First-principles data

Within r²SCAN, V4MoRu3 in No. 47 is found to have a spin wave stiffness D of 1610 meV Å² and a micromagnetic exchange constant of 8.2 pJ/m.

Within r²SCAN, CsAg2CeF8 in No. 97 is found to have a spin wave stiffness D of 132 meV Å² and a micromagnetic exchange constant of 0.25 pJ/m.

Sc2Ru3Zn in No. 166 was studied in r²SCAN, where its spin wave stiffness D equals 592 meV Å² and its micromagnetic exchange constant equals 3.9 pJ/m.

Cr2AlSi3 in No. 99 was studied in r²SCAN, where its spin wave stiffness D equals 452 meV Å² and its micromagnetic exchange constant equals 2.5 pJ/m.

SrGaF6 in No. 225 was studied in r²SCAN, where its spin wave stiffness D equals 287 meV Å² and its micromagnetic exchange constant equals 0.73 pJ/m.

Pd5Pt4Au in P4/mmm was studied in r²SCAN, where its spin wave stiffness D equals 268 meV Å² and its micromagnetic exchange constant equals 1.8 pJ/m.

Within r²SCAN, BiScRuO6 in No. 163 is found to have a spin wave stiffness D of 386 meV Å² and a micromagnetic exchange constant of 3.0 pJ/m.

CsLiRu2O8 in No. 12 was studied in r²SCAN, where its spin wave stiffness D equals 157 meV Å² and its micromagnetic exchange constant equals 0.60 pJ/m.

Within r²SCAN, SrZrRuO6 in No. 163 is found to have a spin wave stiffness D of 313 meV Å² and a micromagnetic exchange constant of 1.9 pJ/m.

Within r²SCAN, AgV2S4 in C2/m is found to have a spin wave stiffness D of 307 meV Å² and a micromagnetic exchange constant of 2.9 pJ/m.

Within r²SCAN, Ba2SrTaO6 in C2/m is found to have a spin wave stiffness D of 646 meV Å² and a micromagnetic exchange constant of 1.6 pJ/m.

SrMnNiP2 in No. 119 was studied in r²SCAN, where its spin wave stiffness D equals 274 meV Å² and its micromagnetic exchange constant equals 3.7 pJ/m.